Relaxed structures from a DFT study of MoO2Cl2 adsorbed on fluorinated rutile GeO2(110), with 5.6 terminal F and 5.6 bridging F per nm²

They can include metastable forms and reference structures, such as a clean host or a free molecule. Learned potentials proposed many of the starting structures, and made any amorphous part.

A slab (Cl2F24Ge48MoO86), relaxed in r2SCAN+rVV10 with the first 78 atoms held:
161
Lattice="10.6193 0 0 3.3333 10.0826 0 0 0 34" pbc="T T F"
F 0.001 0 5
F 2.326 1.68 5
F 4.652 3.361 5
F 6.977 5.042 5
F 9.302 6.722 5
F 11.627 8.402 5
F 6.473 0.841 5.663
F 8.798 2.521 5.663
F 11.123 4.201 5.662
F 2.83 5.882 5.662
F 5.155 7.562 5.662
F 7.481 9.243 5.663
Ge 0 0.001 6.717
Ge 2.326 1.681 6.717
Ge 4.651 3.361 6.717
Ge 6.977 5.042 6.717
Ge 9.302 6.722 6.717
Ge 11.627 8.403 6.717
O 8.725 0.173 6.83
O 4.22 1.508 6.831
O 11.05 1.853 6.83
O 6.546 3.189 6.831
O 2.756 3.534 6.83
O 8.871 4.869 6.831
O 5.082 5.214 6.83
O 11.197 6.55 6.83
O 7.407 6.895 6.83
O 2.903 8.23 6.83
O 9.733 8.575 6.83
O 5.228 9.91 6.83
Ge 5.31 0.001 6.934
Ge 7.635 1.681 6.933
Ge 9.961 3.361 6.933
Ge 1.667 5.042 6.933
Ge 3.992 6.722 6.933
Ge 6.318 8.403 6.933
O 6.473 0.841 8.081
O 8.798 2.521 8.082
O 11.123 4.201 8.081
O 2.829 5.882 8.081
O 5.155 7.562 8.081
O 7.48 9.243 8.081
O 0.001 0 8.687
O 2.326 1.681 8.687
O 4.651 3.361 8.687
O 6.977 5.042 8.687
O 9.302 6.722 8.687
O 11.628 8.402 8.687
Ge 1.163 0.841 9.883
Ge 3.489 2.521 9.883
Ge 5.814 4.201 9.883
Ge 8.139 5.882 9.883
Ge 10.465 7.562 9.883
Ge 12.79 9.243 9.883
O 8.341 0.704 9.957
Ge 6.473 0.841 10.008
O 4.604 0.977 9.957
O 10.666 2.385 9.957
Ge 8.798 2.521 10.009
O 6.93 2.657 9.957
O 2.373 4.065 9.957
Ge 11.123 4.201 10.009
O 9.255 4.338 9.958
O 4.698 5.745 9.957
Ge 2.83 5.882 10.008
O 11.581 6.018 9.957
O 7.023 7.426 9.957
Ge 5.155 7.562 10.008
O 3.287 7.699 9.958
O 9.349 9.106 9.957
Ge 7.481 9.243 10.008
O 5.612 9.379 9.957
O 0 0.001 11.112
O 2.326 1.681 11.112
O 4.651 3.361 11.112
O 6.976 5.042 11.112
O 9.302 6.722 11.112
O 11.627 8.403 11.112
O 6.473 0.84 11.885
O 8.799 2.52 11.885
O 11.124 4.199 11.885
O 2.831 5.88 11.885
O 5.157 7.561 11.884
O 7.481 9.242 11.885
Ge 0.001 -0.001 12.989
O 8.752 0.136 13.041
O 4.194 1.544 13.038
Ge 2.326 1.68 12.988
O 11.077 1.816 13.041
O 6.52 3.224 13.038
Ge 4.652 3.36 12.988
O 2.783 3.497 13.041
O 8.845 4.905 13.037
Ge 6.977 5.041 12.988
O 5.109 5.177 13.041
O 11.171 6.585 13.036
Ge 9.303 6.721 12.989
O 7.434 6.858 13.041
O 2.877 8.265 13.036
Ge 11.628 8.402 12.99
O 9.76 8.538 13.041
O 5.202 9.946 13.037
Ge 5.31 0 13.112
Ge 7.636 1.68 13.112
Ge 9.961 3.361 13.114
Ge 1.666 5.041 13.11
Ge 3.994 6.723 13.11
Ge 6.318 8.402 13.113
O 6.472 0.841 14.308
O 8.797 2.522 14.308
O 11.123 4.204 14.309
O 2.828 5.884 14.306
O 5.153 7.563 14.308
O 7.479 9.244 14.308
O 2.329 1.676 14.914
O 4.654 3.357 14.914
O 6.98 5.037 14.914
O 9.308 6.717 14.913
O 11.632 8.396 14.914
O 3.337 10.076 14.913
Ge 1.164 0.837 16.061
Ge 3.491 2.517 16.061
Ge 5.817 4.198 16.061
Ge 8.142 5.88 16.061
Ge 10.466 7.559 16.066
Ge 12.792 9.241 16.066
O 8.369 0.668 16.161
O 4.58 1.011 16.17
O 10.694 2.347 16.158
O 6.905 2.691 16.17
O 2.402 4.027 16.159
O 9.232 4.371 16.172
O 4.724 5.706 16.159
O 11.559 6.051 16.178
O 7.051 7.388 16.158
O 3.262 7.73 16.178
O 9.375 9.068 16.161
O 5.587 9.411 16.172
Ge 6.475 0.837 16.277
Ge 8.801 2.518 16.278
Ge 11.126 4.197 16.28
Ge 2.832 5.878 16.262
Ge 5.158 7.559 16.28
Ge 7.482 9.239 16.278
F 0.005 0.009 17.327
F 2.328 1.682 17.332
F 4.652 3.361 17.333
F 6.975 5.04 17.332
F 9.292 6.72 17.327
F 11.619 8.414 17.321
F 6.479 0.832 17.995
F 8.803 2.515 17.995
F 11.142 4.178 17.997
F 2.848 5.856 17.991
F 5.172 7.537 17.997
F 7.485 9.236 17.995
O 11.135 6.777 19.54
O 13.325 8.359 19.54
Mo 12.473 7.231 20.446
Cl 3.125 5.47 21.031
Cl 11.742 8.241 22.311

A slab (Cl2F24Ge48MoO86), relaxed in r2SCAN+rVV10 with the first 78 atoms held:
161
Lattice="10.6193 0 0 3.3333 10.0826 0 0 0 34" pbc="T T F"
F 0.001 0 5
F 2.326 1.68 5
F 4.652 3.361 5
F 6.977 5.042 5
F 9.302 6.722 5
F 11.627 8.402 5
F 6.473 0.841 5.663
F 8.798 2.521 5.663
F 11.123 4.201 5.662
F 2.83 5.882 5.662
F 5.155 7.562 5.662
F 7.481 9.243 5.663
Ge 0 0.001 6.717
Ge 2.326 1.681 6.717
Ge 4.651 3.361 6.717
Ge 6.977 5.042 6.717
Ge 9.302 6.722 6.717
Ge 11.627 8.403 6.717
O 8.725 0.173 6.83
O 4.22 1.508 6.831
O 11.05 1.853 6.83
O 6.546 3.189 6.831
O 2.756 3.534 6.83
O 8.871 4.869 6.831
O 5.082 5.214 6.83
O 11.197 6.55 6.83
O 7.407 6.895 6.83
O 2.903 8.23 6.83
O 9.733 8.575 6.83
O 5.228 9.91 6.83
Ge 5.31 0.001 6.934
Ge 7.635 1.681 6.933
Ge 9.961 3.361 6.933
Ge 1.667 5.042 6.933
Ge 3.992 6.722 6.933
Ge 6.318 8.403 6.933
O 6.473 0.841 8.081
O 8.798 2.521 8.082
O 11.123 4.201 8.081
O 2.829 5.882 8.081
O 5.155 7.562 8.081
O 7.48 9.243 8.081
O 0.001 0 8.687
O 2.326 1.681 8.687
O 4.651 3.361 8.687
O 6.977 5.042 8.687
O 9.302 6.722 8.687
O 11.628 8.402 8.687
Ge 1.163 0.841 9.883
Ge 3.489 2.521 9.883
Ge 5.814 4.201 9.883
Ge 8.139 5.882 9.883
Ge 10.465 7.562 9.883
Ge 12.79 9.243 9.883
O 8.341 0.704 9.957
Ge 6.473 0.841 10.008
O 4.604 0.977 9.957
O 10.666 2.385 9.957
Ge 8.798 2.521 10.009
O 6.93 2.657 9.957
O 2.373 4.065 9.957
Ge 11.123 4.201 10.009
O 9.255 4.338 9.958
O 4.698 5.745 9.957
Ge 2.83 5.882 10.008
O 11.581 6.018 9.957
O 7.023 7.426 9.957
Ge 5.155 7.562 10.008
O 3.287 7.699 9.958
O 9.349 9.106 9.957
Ge 7.481 9.243 10.008
O 5.612 9.379 9.957
O 0 0.001 11.112
O 2.326 1.681 11.112
O 4.651 3.361 11.112
O 6.976 5.042 11.112
O 9.302 6.722 11.112
O 11.627 8.403 11.112
O 6.473 0.841 11.884
O 8.798 2.521 11.885
O 11.123 4.201 11.885
O 2.829 5.881 11.884
O 5.156 7.563 11.884
O 7.481 9.243 11.884
Ge 0 0 12.989
O 8.752 0.136 13.039
O 4.194 1.545 13.039
Ge 2.326 1.681 12.988
O 11.077 1.817 13.04
O 6.519 3.225 13.039
Ge 4.651 3.361 12.989
O 2.783 3.498 13.039
O 8.845 4.905 13.04
Ge 6.976 5.041 12.989
O 5.108 5.178 13.038
O 11.171 6.585 13.038
Ge 9.302 6.722 12.988
O 7.434 6.858 13.039
O 2.877 8.266 13.038
Ge 11.628 8.403 12.988
O 9.759 8.538 13.039
O 5.202 9.947 13.039
Ge 5.31 0.001 13.113
Ge 7.635 1.681 13.113
Ge 9.96 3.361 13.114
Ge 1.665 5.041 13.11
Ge 3.993 6.723 13.108
Ge 6.319 8.403 13.112
O 6.473 0.841 14.308
O 8.797 2.521 14.309
O 11.124 4.202 14.308
O 2.83 5.882 14.305
O 5.154 7.561 14.307
O 7.481 9.243 14.307
O 2.325 1.683 14.913
O 4.651 3.363 14.914
O 6.974 5.042 14.915
O 9.304 6.72 14.913
O 11.63 8.401 14.913
O 3.334 10.08 14.915
Ge 1.163 0.841 16.061
Ge 3.489 2.52 16.061
Ge 5.814 4.2 16.065
Ge 8.14 5.881 16.061
Ge 10.464 7.563 16.061
Ge 12.789 9.243 16.065
O 8.367 0.667 16.165
O 4.578 1.012 16.163
O 10.693 2.348 16.163
O 6.903 2.693 16.166
O 2.401 4.032 16.166
O 9.229 4.373 16.164
O 4.721 5.709 16.171
O 11.558 6.055 16.167
O 7.05 7.389 16.162
O 3.26 7.731 16.171
O 9.374 9.07 16.162
O 5.586 9.416 16.162
Ge 6.473 0.84 16.279
Ge 8.798 2.521 16.279
Ge 11.123 4.201 16.279
Ge 2.83 5.881 16.26
Ge 5.157 7.563 16.271
Ge 7.481 9.243 16.277
F 0.002 0.001 17.331
F 2.326 1.682 17.33
F 4.649 3.355 17.33
F 6.978 5.042 17.331
F 9.303 6.721 17.33
F 11.621 8.402 17.33
F 6.472 0.839 17.994
F 8.798 2.521 17.995
F 11.126 4.202 17.993
F 2.826 5.878 17.992
F 5.162 7.567 17.989
F 7.48 9.241 17.993
Cl 5.048 5.085 20.08
Cl 2.77 8.24 20.079
O 1.825 5.158 20.561
Mo 3.168 6.128 20.796
O 3.339 6.252 22.454

A slab (Cl2F24Ge48MoO86), relaxed in r2SCAN+rVV10 with the first 78 atoms held:
161
Lattice="10.6193 0 0 3.3333 10.0826 0 0 0 34" pbc="T T F"
F 0.001 0 5
F 2.326 1.68 5
F 4.652 3.361 5
F 6.977 5.042 5
F 9.302 6.722 5
F 11.627 8.402 5
F 6.473 0.841 5.663
F 8.798 2.521 5.663
F 11.123 4.201 5.662
F 2.83 5.882 5.662
F 5.155 7.562 5.662
F 7.481 9.243 5.663
Ge 0 0.001 6.717
Ge 2.326 1.681 6.717
Ge 4.651 3.361 6.717
Ge 6.977 5.042 6.717
Ge 9.302 6.722 6.717
Ge 11.627 8.403 6.717
O 8.725 0.173 6.83
O 4.22 1.508 6.831
O 11.05 1.853 6.83
O 6.546 3.189 6.831
O 2.756 3.534 6.83
O 8.871 4.869 6.831
O 5.082 5.214 6.83
O 11.197 6.55 6.83
O 7.407 6.895 6.83
O 2.903 8.23 6.83
O 9.733 8.575 6.83
O 5.228 9.91 6.83
Ge 5.31 0.001 6.934
Ge 7.635 1.681 6.933
Ge 9.961 3.361 6.933
Ge 1.667 5.042 6.933
Ge 3.992 6.722 6.933
Ge 6.318 8.403 6.933
O 6.473 0.841 8.081
O 8.798 2.521 8.082
O 11.123 4.201 8.081
O 2.829 5.882 8.081
O 5.155 7.562 8.081
O 7.48 9.243 8.081
O 0.001 0 8.687
O 2.326 1.681 8.687
O 4.651 3.361 8.687
O 6.977 5.042 8.687
O 9.302 6.722 8.687
O 11.628 8.402 8.687
Ge 1.163 0.841 9.883
Ge 3.489 2.521 9.883
Ge 5.814 4.201 9.883
Ge 8.139 5.882 9.883
Ge 10.465 7.562 9.883
Ge 12.79 9.243 9.883
O 8.341 0.704 9.957
Ge 6.473 0.841 10.008
O 4.604 0.977 9.957
O 10.666 2.385 9.957
Ge 8.798 2.521 10.009
O 6.93 2.657 9.957
O 2.373 4.065 9.957
Ge 11.123 4.201 10.009
O 9.255 4.338 9.958
O 4.698 5.745 9.957
Ge 2.83 5.882 10.008
O 11.581 6.018 9.957
O 7.023 7.426 9.957
Ge 5.155 7.562 10.008
O 3.287 7.699 9.958
O 9.349 9.106 9.957
Ge 7.481 9.243 10.008
O 5.612 9.379 9.957
O 0 0.001 11.112
O 2.326 1.681 11.112
O 4.651 3.361 11.112
O 6.976 5.042 11.112
O 9.302 6.722 11.112
O 11.627 8.403 11.112
O 6.46 0.841 11.876
O 8.784 2.533 11.869
O 11.115 4.217 11.867
O 2.836 5.893 11.874
O 5.158 7.561 11.888
O 7.48 9.24 11.888
Ge 10.617 0.005 12.98
O 8.748 0.137 13.015
O 4.19 1.548 13.048
Ge 2.323 1.685 12.98
O 11.073 1.823 13.007
Ge 4.65 3.366 12.996
O 2.785 3.501 13.017
Ge 6.977 5.049 13.02
Ge 9.294 6.724 13.02
O 2.876 8.272 13.046
Ge 11.624 8.405 12.991
O 5.197 9.954 13.038
Ge 5.301 0 13.127
Ge 7.624 1.672 13.087
O 6.522 3.24 13.071
Ge 9.961 3.358 13.075
O 8.842 4.907 13.08
Ge 1.679 5.051 13.08
O 5.117 5.184 13.064
O 11.155 6.588 13.064
Ge 3.996 6.732 13.127
O 7.436 6.852 13.07
Ge 6.312 8.411 13.117
O 9.751 8.533 13.06
O 11.157 4.172 14.25
O 6.474 0.857 14.285
O 8.815 2.483 14.258
O 2.812 5.885 14.282
O 5.167 7.571 14.312
O 7.47 9.232 14.312
O 10.613 0.042 14.906
O 2.289 1.698 14.906
O 4.602 3.379 14.925
O 11.628 8.454 14.915
O 9.276 6.749 15.041
O 6.96 5.073 15.064
O 9.272 4.326 15.945
Ge 1.163 0.839 16.07
O 4.544 1.025 16.132
Ge 3.441 2.514 16.063
O 6.887 2.701 16.118
Ge 5.723 4.212 16.108
Ge 11.112 4.223 16.145
O 4.623 5.749 16.095
O 11.554 6.07 16.103
Ge 10.483 7.651 16.086
O 3.254 7.774 16.134
O 9.371 9.17 16.104
Ge 12.805 9.286 16.062
O 8.376 0.726 16.19
O 10.689 2.363 16.213
Ge 8.782 2.538 16.166
O 2.332 4.037 16.202
Ge 8.156 5.869 16.218
O 5.587 9.412 16.164
Ge 6.443 0.891 16.273
Ge 2.789 5.928 16.269
O 7.053 7.385 16.278
Ge 5.139 7.56 16.294
Ge 7.487 9.254 16.296
F 0.023 0.032 17.341
F 2.287 1.66 17.343
F 11.749 8.531 17.339
F 4.467 3.266 17.351
F 6.29 4.796 17.621
F 9.72 7.216 17.568
F 6.46 0.912 17.995
F 8.745 2.724 17.95
F 10.905 4.368 17.96
O 8.417 5.412 17.96
F 2.755 5.918 17.992
F 5.088 7.574 18.011
F 7.488 9.308 18.013
Mo 9.201 4.54 19.36
O 9.863 5.807 20.186
Cl 10.423 2.853 20.288
Cl 7.348 4.119 20.51
